DFT results

As measured, Tb2O3 (Ia-3) has a work function of 2.1 eV (apparent, from Richardson plot, thermionic emission). Calculations on the (10-11) surface of Tb2O3 (P-3m1) (8.3 Å film) with PBEsol yield an E_vac − EF of 2.72 eV. With PBEsol, we obtain for a (110) slab of Ti5Se4 (I4/m, no. 87) (6.8 Å thick) an E_vac − EF of 3.65 eV. With PBEsol, we obtain for a (010) slab of La2IrPd (P21/m, no. 11) (4.4 Å thick) an E_vac − EF of 2.44 eV. With HSE06, we obtain for a (110) slab of Sc3Pd2Zn (P4/mmm, no. 123) (9.3 Å thick) an E_vac − EF of 3.56 eV. With PBEsol, we obtain for a (100) slab of MgSnP (P4/nmm, no. 129) (4.4 Å thick) (remark: doubtful) an E_vac − EF of 4.07 eV. Calculations on a (100) slab of BaIr2GaSn (P4/nmm, no. 129) (4.4 Å thick) with r2SCAN (remark: doubtful) yield an E_vac − EF of 2.85 eV. Calculations on a (11-20) slab of V4ZnC2S (P-6m2, no. 187) (7.5 Å thick) with r2SCAN yield an E_vac − EF of 4.08 eV. With r2SCAN, we obtain for a (100) slab of In2BP3 (I-4m2, no. 119) (5.6 Å thick) (remark: doubtful) an E_vac − EF of 5.02 eV. Calculations on the (100) surface of CaRh2Ge2 (P4/nmm) (4.2 Å film) with r2SCAN+SOC yield an E_vac − EF of 3.96 eV. Calculations on a (100) slab of Cu2In2Sb (C2/m, no. 12) (17.2 Å thick) with HSE06 yield an E_vac − EF of 4.03 eV. With optB86b-vdW, we obtain for a (100) film of Ru4Ni3 (t_film ≈ 8 Å, surface ∥ parent {221}_cubic, outermost Ru → Ir) an E_vac − EF of 5.06 eV. With r2SCAN, we obtain for a (10-10) slab of Ta4Nb5 (P-3m1, no. 164) (16.1 Å thick) an E_vac − EF of 3.83 eV. Calculations on a (010) slab of Sc4FeBi (C2/c, no. 15) (12.4 Å thick) with optB88-vdW yield an E_vac − EF of 2.79 eV. Calculations on a (101) slab of Nb5AlSn2 (I4/mcm, no. 140) (9.2 Å thick) with PBEsol yield an E_vac − EF of 4.14 eV. With PBEsol, we obtain for a (110) slab of FrK2As (Fm-3m, no. 225) (11.7 Å thick) (remark: doubtful) an E_vac − EF of 2.22 eV. Calculations on a (010) slab of RhSnTe (P21/c, no. 14) (9.9 Å thick) with r2SCAN+rVV10 yield an E_vac − EF of 4.82 eV.